Computed values

At the DFT-HSE06 level, a near-interface indium vacancy at the Al2O3/In0.5Ga0.5As(001) interface with cation termination (site bound to 2 As and 3 O in In0.5Ga0.5As, 0.3 Å from interface 2, where its lower cation-terminated (001) face meets Al2O3) (remark: one site in one model) shows a net spin moment, q = +2 of 1 Bohr magnetons, a minimum O-As distance across the vacancy (q = +2) of 1.76 Å and a Hirshfeld spin population of the most spin-polarized atom, As, charge state +2 of 0.63 Bohr magnetons. According to DFT-HSE06, a silicon monovacancy near the interface of Al2O3 with the (001) face of silicon (8.6 Å into the Si from interface 2, the lower (001) face of Si against Al2O3, at a site bonded to 4 Si) (remark: one site in one model) has a net spin moment, q = -2 of 2 Bohr magnetons, a d_min(Si–Si) across the vacancy, q = -2 of 3.19 Å and a Hirshfeld spin population of the most spin-polarized atom, Si, charge state -2 of 0.40 Bohr magnetons. According to DFT-HSE06, B_Si at a Si dangling-bond site backed by three Si atoms near the Si(001)/HfO2 interface (0.7 Å deep in Si, interface 2, bottom Si(001)/HfO2 interface) (remark: one site in one model) has a net spin moment, q = -2 of 0.00 Bohr magnetons, a d(B–Si), shortest bond of the B atom, q = -2 of 2.015 Å and an IAO charge on the boron atom (q = -2) of -1.01 e. According to RPBE-D3(0) on r2SCAN+rVV10 geometries, one H atom on free-standing graphene with a 21.8° tilt boundary of pentagons and heptagons (at the maximum of the minimum-energy path through the sheet) (remark: bonds of the sheet break open) has a total spin magnetic moment of 1 Bohr magnetons. At the DFT-HSE06 level, the C-site vacancy in the interface region of SiO2 on a 4H-SiC(1-100) substrate (depth 0.2 Å on the 4H-SiC side of interface 1, 1O+3Si coordination) (remark: one site in one model; the defect moves or rebonds away from this site; its rebonding leaves an atom further out short of a bond) shows a net spin moment, q = -2 of 0.00 Bohr magnetons and a minimum O-Si distance across the vacancy (q = -2) of 1.67 Å. At the DFT-HSE06 level, oxygen vacancy near the GeO2/Ge(111) interface (at a depth of 2.3 Å in amorphous GeO2 from interface 1, 2-fold coordinated by Ge) (remark: one site in one model; the carrier is trapped on other atoms nearby) shows a net spin moment, q = -2 of 0.00 Bohr magnetons and a d_min(Ge–Ge) across the vacancy, q = -2 of 3.45 Å. At the DFT-HSE06 level, an O vacancy with added OH near the interface of SiO2 on Si0.75Ge0.25(001) strained to Si (0.3 Å into the Si0.75Ge0.25 from interface 1) (remark: one site in one model) shows a net spin moment, q = +1 of 0.00 Bohr magnetons. At the DFT-HSE06 level, Se replacing one Si atom near the interface of the SiO2/Si(001) stack after H addition (in the silicon, 3.7 Å away from interface 1) (remark: one site in one model) shows a net spin moment, q = +1 of 0.00 Bohr magnetons. At the DFT-HSE06 level, interstitial O near the interface of amorphous HfO2 on amorphous In2O3 (2.5 Å into the amorphous HfO2 from interface 1, bonded to 2 Hf + 1 O at charge +2, bonded to 3 Hf at charge -2) (remark: one site in one model; its depth differs with its charge) shows a net spin moment, q = +2 of 0.00 Bohr magnetons, a nearest-neighbour distance of the O atom (O–O), q = +2 of 1.437 Å and an IAO charge on the oxygen atom (q = +2) of -0.41 e. At the DFT-HSE06 level, a Si vacancy with added 3 H near the interface of pseudomorphic Si0.5Ge0.5 on Si(001) (3.4 Å into the Si from interface 1) (remark: one site in one model) shows a net spin moment, q = 0 of 1 Bohr magnetons and a Hirshfeld spin population of the most spin-polarized atom, Si, charge state 0 of 0.49 Bohr magnetons. At the DFT-HSE06 level, an adatom of Pt on free-standing monolayer PdSe2 (pentagonal) (remark: the same atoms are lower as another defect; such sites, shapes and spins missed their lab check) shows a total spin magnetization for charge state +1 of 1 Bohr magnetons, a d(Pt–Se) to the nearest neighbour at q = +1 of 2.31 Å, an atomic charge of Pt by Bader partitioning, total charge +1 of 0.01 e, a total spin magnetization for charge state 0 of 0.0 Bohr magnetons, a d(Pt–Se) to the nearest neighbour at q = 0 of 2.33 Å and an atomic charge of Pt by Bader partitioning, total charge 0 of -0.01 e. According to RPBE-D3(0) on r2SCAN+rVV10 geometries, one N atom on free-standing graphene with a six-atom hole (one ring) whose 6 rim atoms are replaced by O (at its deepest site) (remark: bonds of the sheet break open; new bonds form within the sheet) has a total spin magnetic moment of 1 Bohr magnetons. According to DFT-HSE06, Cl on N's site beside a vacancy of N in free-standing monolayer h-BN (remark: such sites, shapes and spins missed their lab check) has a total spin magnetization for charge state 0 of 1 Bohr magnetons, a d(Cl–B) to the nearest neighbour at q = 0 of 1.83 Å, an atomic charge of Cl by Bader partitioning, total charge 0 of -0.71 e, a total spin magnetization for charge state -1 of 0.0 Bohr magnetons, a d(Cl–B) to the nearest neighbour at q = -1 of 1.94 Å and an atomic charge of Cl by Bader partitioning, total charge -1 of -0.73 e. According to DFT-HSE06, Sn on Ga's site with added H near the interface of amorphous Al2O3 on β-Ga2O3(-201) (β-Ga2O3, d = 7.0 Å from interface 1) (remark: one site in one model; its depth differs with its charge) has a net spin moment, q = +2 of 0.00 Bohr magnetons. At the DFT-HSE06 level, an O vacancy with added NH near the interface of Al2O3 on Al0.25Ga0.75N(0001) (0.8 Å into the amorphous Al2O3 from interface 1, the Ga face, (0001), of Al0.25Ga0.75N against Al2O3) (remark: one site in one model) shows a net spin moment, q = +2 of 0.00 Bohr magnetons. At the DFT-HSE06 level, Nb on Mo's site beside O on Te's site in free-standing monolayer 2H-MoTe2 (remark: such sites, shapes and spins missed their lab check) shows a total spin magnetization for charge state +1 of 0.0 Bohr magnetons, a d(Nb–O) to the nearest neighbour at q = +1 of 1.95 Å, an atomic charge of Nb by Bader partitioning, total charge +1 of 1.48 e, a d(O–Nb) to the nearest neighbour at q = +1 of 1.95 Å, an atomic charge of O by Bader partitioning, total charge +1 of -1.17 e and a total spin magnetization for charge state 0 of 1 Bohr magnetons. At the DFT-HSE06 level, an H interstitial defect near the Al2SiO5–GaN(0001) interface (z = 2.3 Å into the a-Al2SiO5 from interface 2, GaN N face (000-1) against amorphous Al2SiO5, coordination 2 O (q = +1) and 1 Al (q = -1)) (remark: one site in one model; the H stays a proton, with its electrons on the stack's own atoms) shows a net spin moment, q = 0 of 1 Bohr magnetons, a d(H–O), shortest bond of the H atom, q = 0 of 0.957 Å, an IAO charge on the hydrogen atom (q = 0) of 0.40 e and a Hirshfeld spin population of the most spin-polarized atom, Si, charge state 0 of 0.33 Bohr magnetons. According to DFT-HSE06, interstitial O near the interface of SiO2 on the polar faces of GaN (0.8 Å into the amorphous SiO2 from interface 1, the Ga face, (0001), of GaN against SiO2, bonded to 2 Ga + 1 Si at charge +1, bonded to 1 Ga + 1 Si at charge -2) (remark: one site in one model; the defect moves or rebonds away from this site) has a net spin moment, q = -1 of 1 Bohr magnetons, a d(O–Si), shortest bond of the O atom, q = -1 of 1.624 Å, an IAO charge on the oxygen atom (q = -1) of -0.86 e and a Hirshfeld spin population of the most spin-polarized atom, O, charge state -1 of 0.68 Bohr magnetons. According to HSE06+D3(BJ), the H interstitial near the amorphous HfO2/monolayer WS2 interface (5.6 Å from interface 2 in a-HfO2, bonded to 1 O for q = +1 and to 3 Hf for q = -1) (remark: one site in one model; its depth differs with its charge) has a net spin moment, q = +1 of 0.00 Bohr magnetons, a d(H–O), shortest bond of the H atom, q = +1 of 0.965 Å and an IAO charge on the hydrogen atom (q = +1) of 0.39 e. At the DFT-HSE06 level, N on O's site near the interface of amorphous HfO2 on amorphous InGa3Zn2O8 (1.9 Å into the amorphous HfO2 from interface 1, at a site bonded to 3 Hf + 1 Zn) (remark: one site in one model) shows a net spin moment, q = +3 of 0.00 Bohr magnetons, a d(N–O), shortest bond of the N atom, q = +3 of 1.389 Å and an IAO charge on the nitrogen atom (q = +3) of -0.14 e. At the DFT-r2SCAN level, Y_i in amorphous Si2N2O (q = +1, average of the lowest-energy sites of the cells) (remark: a learned potential made the glass; the guest binds to a flaw of the glass in some cells) shows a total magnetic moment of 0.0 Bohr magnetons. At the RPBE-D3(0) on r2SCAN+rVV10 geometries level, one Si atom on free-standing monolayer h-BN with a four-atom hole (one N and its three neighbours) whose 6 rim atoms each carry one H (atom at the site where it lands) shows a total spin magnetic moment of 2 Bohr magnetons. At the DFT-HSE06 level, an As vacancy near the interface of In0.5Al0.5As strained in-plane to the In0.5Ga0.5As(001) lattice (3.7 Å deep in In0.5Ga0.5As from interface 1, site coordinated by 2 Ga and 2 In) (remark: one site in one model) shows a net spin moment, q = -1 of 0.00 Bohr magnetons and a minimum Ga-In distance across the vacancy (q = -1) of 2.83 Å. At the DFT-HSE06 level, the V_O + 2H defect close to the interface of HfO2/SiO2 on Si0.75Ge0.25(001) strained to match Si (on the amorphous SiO2 side, 0.9 Å from interface 1 between SiO2 and the top (001) face of Si0.75Ge0.25) (remark: one site in one model) shows a net spin moment, q = 0 of 0.00 Bohr magnetons. According to HSE06-D3(BJ) on r2SCAN+rVV10 geometries, one N atom on free-standing monolayer h-BN with a six-atom pore (one ring) whose 6 edge atoms are each terminated by one H (deepest site) (remark: a lower state that displaces an atom of the sheet isn't counted) has a total spin magnetic moment of 1 Bohr magnetons and a computed Γ–Γ electronic gap with 72 membrane atoms per supercell of 3.36 eV. At the DFT-HSE06 level, Al on In's site near the interface of amorphous Al2O3 on amorphous In3GaZn2O8 (3.1 Å into the amorphous In3GaZn2O8 from interface 1, at a site bonded to 4 O) (remark: one site in one model) shows a net spin moment, q = 0 of 0.00 Bohr magnetons, a d(Al–O), shortest bond of the Al atom, q = 0 of 1.752 Å and an IAO charge on the aluminum atom (q = 0) of 1.29 e. According to DFT-HSE06, missing O atom with N added, near the boundary of amorphous SiO2 on amorphous InGaZnO4 (depth in a-InGaZnO4 = 3.1 Å, relative to interface 2) (remark: one site in one model; the defect moves or rebonds away from this site; its depth differs with its charge) has a net spin moment, q = +4 of 1 Bohr magnetons, a d(N–O), shortest bond of the N atom, q = +4 of 1.312 Å, an IAO charge on the nitrogen atom (q = +4) of 0.13 e and a Hirshfeld spin population of the most spin-polarized atom, N, charge state +4 of 0.56 Bohr magnetons. According to DFT-HSE06, interstitial H near the HfO2/In-terminated InP(001) interface (0.5 Å into the amorphous HfO2 from interface 2, the lower cation-terminated (001) face of InP against HfO2, bonded to 1 H at charge +1, bonded to 1 Hf + 1 In at charge -1) (remark: one site in one model; the defect moves or rebonds away from this site; a charge may be bound only by the small cell) has a net spin moment, q = 0 of 1 Bohr magnetons, a nearest-neighbour distance of the H atom (H–H), q = 0 of 0.748 Å, an IAO charge on the hydrogen atom (q = 0) of 0.03 e and a Hirshfeld spin population of the most spin-polarized atom, In, charge state 0 of 0.23 Bohr magnetons. At the DFT-HSE06 level, an O vacancy with added 2 H near the interface of monoclinic HfO2(001) on amorphous SiO2 (0.7 Å into the monoclinic HfO2 from interface 1) (remark: one site in one model) shows a net spin moment, q = +2 of 0.00 Bohr magnetons. According to DFT-HSE06, N on O's site with added H near the interface of amorphous Al2O3 on amorphous InGaZnO4 (2.7 Å into the amorphous InGaZnO4 from interface 2) (remark: one site in one model; the passivant doesn't stay bonded at the defect) has a net spin moment, q = +5 of 1 Bohr magnetons and a Hirshfeld spin population of the most spin-polarized atom, N, charge state +5 of 0.49 Bohr magnetons. According to DFT-HSE06, the Al_Si defect near the interface of SiO2 with the polar faces of Al0.25Ga0.75N (3.8 Å into amorphous SiO2 from interface 2 (N face, (000-1), of Al0.25Ga0.75N), site bonded to 4 O) (remark: one site in one model) has a net spin moment, q = 0 of 1 Bohr magnetons, a d(Al–O), shortest bond of the Al atom, q = 0 of 1.703 Å, an IAO charge on the aluminum atom (q = 0) of 1.42 e and a Hirshfeld spin population of the most spin-polarized atom, O, charge state 0 of 0.46 Bohr magnetons. According to DFT-HSE06, interstitial O near the Si(001)/HfSiO4 interface (0.8 Å into the Si from interface 2, the lower (001) face of Si against HfSiO4, bonded to 2 Si at charge 0, bonded to 1 Hf + 1 Si at charge -2) (remark: one site in one model; the defect moves or rebonds away from this site; its depth differs with its charge) has a net spin moment, q = -2 of 0.00 Bohr magnetons, a d(O–Si), shortest bond of the O atom, q = -2 of 1.572 Å and an IAO charge on the oxygen atom (q = -2) of -0.85 e.